r2SCAN shifted to the HSE06 gap run on YScN2 in P4/mmm finished: refractive index perpendicular to the c axis at 589 nm = 3.29, refractive index at 589 nm for light polarized along c = 3.12
r2SCAN shifted to the HSE06 gap run on AgCuVO4 in #82 finished: refractive index perpendicular to the c axis at 589 nm = 2.57, refractive index at 589 nm for light polarized along c = 2.45
r2SCAN+rVV10 shifted to the HSE06 gap run on Li2TeO3 in P-1 finished: 589 nm refractive index for polarization 32° off the c-axis = 1.77, n(589 nm) at 16° from the b axis = 1.91, refractive index for 589 nm light polarised at an angle of 43° to the a-axis = 1.94
r2SCAN+rVV10 shifted to the HSE06 gap run on Li2TlPdBr6 in #2 finished: refractive index for 589 nm light polarised at an angle of 21° to the a-axis = 2.64, n(589 nm) at 34° from the b axis = 2.86, 589 nm refractive index for polarization 34° off the c-axis = 3.45